HSE12 predicts that double perovskite La2FeCoO6(11-20) surface [R-3] (5.4 Å film) has an electron affinity of 3.38 eV.
DFT-HSE06 predicts that SrSiO3(010) surface [Pna21] (16.9 Å film) has an electron affinity of 1.17 eV.